DFT results

r2SCAN+rVV10 run on triclinic C12H18Cu4I4N4 (No. 2) finished: hole density of states mass = 4.9 m_e, effective density of valence states at 300 K = 2.7e+20 per cm³, distance to the next valence band = 0.07 eV
r2SCAN+rVV10 run on ScTaS4 (C2/m) finished: hole density of states mass = 2.3 m_e, effective density of valence states at 300 K = 8.6e+19 per cm³, distance to the next valence band = 0.00 eV
r2SCAN+rVV10 run on orthorhombic InSI (No. 59) finished: hole density of states mass = 1.1 m_e, effective density of valence states at 300 K = 3e+19 per cm³, distance to the next valence band = 0.14 eV
r2SCAN+rVV10 run on monoclinic C4H8CdO6 (No. 14) finished: hole density of states mass = 6.1 m_e, effective density of valence states at 300 K = 3.8e+20 per cm³, distance to the next valence band = 0.00 eV
r2SCAN+rVV10 run on monoclinic TaS3 (No. 11) finished: hole density of states mass = 2.6 m_e, effective density of valence states at 300 K = 1e+20 per cm³, distance to the next valence band = 0.32 eV
r2SCAN+rVV10 run on TbSeI (Pmmn) finished: hole density of states mass = 1.6 m_e, effective density of valence states at 300 K = 5.2e+19 per cm³, distance to the next valence band = 0.00 eV
r2SCAN+rVV10 run on orthorhombic TlCs3O2 (No. 59) finished: hole density of states mass = 6.0 m_e, effective density of valence states at 300 K = 3.7e+20 per cm³, distance to the next valence band = 0.00 eV
r2SCAN+rVV10 run on Cu(O2)F3 (P2/m) finished: hole density of states mass = 22 m_e, effective density of valence states at 300 K = 2.5e+21 per cm³, distance to the next valence band of its spin = 0.00 eV
r2SCAN+rVV10 run on orthorhombic AuSO4 (No. 61) finished: hole density of states mass = 18 m_e, effective density of valence states at 300 K = 2e+21 per cm³, distance to the next valence band = 0.00 eV
r2SCAN+rVV10 run on CuTeSeCl (P21/c) finished: hole density of states mass = 3.8 m_e, effective density of valence states at 300 K = 1.9e+20 per cm³, distance to the next valence band = 0.00 eV
r2SCAN+rVV10 run on monoclinic ZnPb2O2Br2 (No. 12) finished: hole density of states mass = 0.94 m_e, effective density of valence states at 300 K = 2.3e+19 per cm³, distance to the next valence band = 0.57 eV
r2SCAN+rVV10 run on orthorhombic NbO2Br (No. 62) finished: hole density of states mass = 3.5 m_e, effective density of valence states at 300 K = 1.7e+20 per cm³, distance to the next valence band = 0.00 eV
r2SCAN+rVV10 run on orthorhombic ordered HfSe1.5S0.5 (No. 31) finished: hole density of states mass = 0.65 m_e, effective density of valence states at 300 K = 1.3e+19 per cm³, distance to the next valence band = 0.00 eV
r2SCAN+rVV10 run on triclinic C10H18O10Sr (No. 2) finished: hole density of states mass = 8.4 m_e, effective density of valence states at 300 K = 6.1e+20 per cm³, distance to the next valence band = 0.12 eV
r2SCAN+U+rVV10 run on monoclinic Li2Mn(SO4)2·2H2O (No. 14) finished: hole density of states mass = 15 m_e, effective density of valence states at 300 K = 1.5e+21 per cm³, distance to the next valence band of its spin = 0.00 eV
r2SCAN+rVV10 run on PbZrBr6 (C2/m) finished: hole density of states mass = 2.4 m_e, effective density of valence states at 300 K = 9.3e+19 per cm³, distance to the next valence band = 0.26 eV
r2SCAN+U+rVV10 run on triclinic MnCl3 (No. 2) finished: hole density of states mass = 18 m_e, effective density of valence states at 300 K = 2e+21 per cm³, distance to the next valence band of its spin = 0.23 eV
r2SCAN+rVV10 run on triclinic C4H6FKN2O6S (No. 2) finished: hole density of states mass = 13 m_e, effective density of valence states at 300 K = 1.2e+21 per cm³, distance to the next valence band = 0.01 eV
r2SCAN+rVV10 run on triclinic IrPb2Br8 (No. 2) finished: hole density of states mass = 6.2 m_e, effective density of valence states at 300 K = 3.9e+20 per cm³, distance to the next valence band of its spin = 0.00 eV
r2SCAN+U+rVV10 run on monoclinic TiCl2 (No. 7) finished: hole density of states mass = 7.6 m_e, effective density of valence states at 300 K = 5.3e+20 per cm³, distance to the next valence band of its spin = 0.05 eV
r2SCAN+rVV10 run on monoclinic C15H10AgN5O4 (No. 4) finished: hole density of states mass = 8.5 m_e, effective density of valence states at 300 K = 6.2e+20 per cm³, distance to the next valence band = 0.00 eV
r2SCAN+rVV10 run on orthorhombic Sn2SrO3 (No. 54) finished: hole density of states mass = 2.9 m_e, effective density of valence states at 300 K = 1.3e+20 per cm³, distance to the next valence band = 0.00 eV
r2SCAN+rVV10 run on orthorhombic CaN2H14B2 (No. 60) finished: hole density of states mass = 3.1 m_e, effective density of valence states at 300 K = 1.4e+20 per cm³, distance to the next valence band = 0.05 eV
r2SCAN+rVV10 run on monoclinic Sb2OSe2 (No. 12) finished: hole density of states mass = 3.9 m_e, effective density of valence states at 300 K = 2e+20 per cm³, distance to the next valence band = 0.06 eV
r2SCAN+U+rVV10 run on orthorhombic MoMnTeO6 (No. 18) finished: hole density of states mass = 8.6 m_e, effective density of valence states at 300 K = 6.3e+20 per cm³, distance to the next valence band of its spin = 0.02 eV
r2SCAN+rVV10 run on monoclinic OsKOCl4 (No. 12) finished: hole density of states mass = 5.7 m_e, effective density of valence states at 300 K = 3.4e+20 per cm³, distance to the next valence band of its spin = 0.03 eV
r2SCAN+rVV10 run on orthorhombic AlBiSe3 (No. 40) finished: hole density of states mass = 2.3 m_e, effective density of valence states at 300 K = 8.6e+19 per cm³, distance to the next valence band = 0.22 eV
r2SCAN+rVV10 run on monoclinic CdY2Cl8 (No. 12) finished: hole density of states mass = 6.7 m_e, effective density of valence states at 300 K = 4.3e+20 per cm³, distance to the next valence band = 0.13 eV
r2SCAN+rVV10 run on monoclinic InIBr2 (No. 12) finished: hole density of states mass = 2.1 m_e, effective density of valence states at 300 K = 7.6e+19 per cm³, distance to the next valence band = 0.04 eV
r2SCAN+rVV10 run on Li2IBr·2H2O (Pmm2) finished: hole density of states mass = 2.0 m_e, effective density of valence states at 300 K = 7.2e+19 per cm³, distance to the next valence band = 0.03 eV
r2SCAN+rVV10 run on (NH4)2Cd3(SO4)3(OH)2·2H2O (Cmc21) finished: hole density of states mass = 15 m_e, effective density of valence states at 300 K = 1.4e+21 per cm³, distance to the next valence band = 0.00 eV
r2SCAN+rVV10 run on monoclinic MgGeI4 (No. 12) finished: hole density of states mass = 1.5 m_e, effective density of valence states at 300 K = 4.4e+19 per cm³, distance to the next valence band = 0.84 eV